First-principles data

IrRhSr₂Zn₄ (Amm2, orthorhombic) by PET-OMAD-S (machine-learned potential) => formation energy -0.3 eV per atom
ordered Ag₄Al₁.₅Ga₁.₅ (Pm, monoclinic), Pm order with 67% unlike pairs by DFT (PBEsol) => formation energy 0.0 eV per atom
GdNbS₄ (C2/c, monoclinic) by DFT (PBEsol) => formation energy -1.4 eV per atom
B₂InN₄Sc (P4/mmm, tetragonal) by PET-MAD-S 1.6 (machine-learned potential) => formation energy 0.5 eV per atom
GePt₂Si₂ (P6₃/mmc, hexagonal) by DFT (PBEsol) => formation energy -0.5 eV per atom
GePd₂Se₆ (C2/m, monoclinic) by SevenNet-0 (machine-learned potential) (remark: doubtful: it includes the strain energy of another functional's geometry) => formation energy -0.2 eV per atom
Ag3Pd5 (Cm) by MACE-MPA-0 (machine-learned potential) => formation energy 0.0 eV per atom
CdGeI4 (C2/m) by rev-vdW-DF2 => formation energy -0.8 eV per atom
CdPb₂SnTe₄ (Cmme, orthorhombic) by HSE06 hybrid DFT (remark: doubtful: it includes the strain energy of another functional's geometry) => formation energy -0.4 eV per atom
Ga₂InSe₂Te (P3m1, trigonal) by rev-vdW-DF2 => formation energy -0.4 eV per atom
ordered Sn₀.₃₇₅Ge₀.₆₂₅ (R3m, rhombohedral) by rSCAN (remark: doubtful: it includes the strain energy of another functional's geometry) => formation energy 0.1 eV per atom
Cd3PtAu2 (P4/mmm) by PET-OMAD-S (machine-learned potential) => formation energy -0.2 eV per atom